Simulation summary

Ag substituting for Si in ZrSiO4 (space group I41/amd) (1 in 6) was studied in r2SCAN meta-GGA, where its cell parameter a equals 6.645 Å, its c-axis length equals 6.082 Å, its average of the 4 shortest interatomic distances from the doping site equals 1.968 Å and its change in average atomic volume equals 2.045 %.
Within HSE06 hybrid DFT, Cs$_{2}$SeF$_{4}$Cl$_{2}$ (space group I4/m) is found to have a theoretical E$_{g}$ (direct) of 3.966 eV and a hole effective mass m$_{h}$* harmonically averaged over directions of 3.314 m0.
Neutral antisite Mo on the Ta sublattice (next to 8 Ta) in Ta$_{7}$Mo (space group Im-3m) (tantalum-rich, 32 atoms/cell) was studied in r2SCAN meta-GGA, where its E$_{form}$ equals -0.24 eV.
Within r²SCAN+D3(BJ), a (100)-oriented Ir$_{3}$Zn surface (space group I4/mmm) (d$_{slab}$ = 3.8 Å) is found to have a vacuum work function of 5.02 eV.
Within DFT (PBEsol), K$_{6}$CuSi$_{2}$O$_{8}$ (space group P-1) is found to have a maximum spin magnetic moment on a single atom of 0.542 μ_B.
a (100)-oriented Ba$_{2}$HgSbBi surface (space group Cmc2$_{1}$) (d$_{slab}$ = 9.8 Å) was studied in r2SCAN meta-GGA, where its γ$_{surf}$ equals 0.54 J/m².
Within r2SCAN meta-GGA, Sn substituting for As (site 6 of 6) in ordered In$_{0.5}$Ga$_{0.5}$P$_{0.25}$As$_{0.75}$ (space group Pm) (on 1 of 12 sublattice sites) is found to have a ΔE$_{sub}$ of 1.62 eV.
Within DFT (PBEsol), a (10-10)-oriented Mg$_{5}$Bi surface (space group R32) (d$_{slab}$ = 8.0 Å) is found to have a γ$_{surf}$ of 0.63 J/m².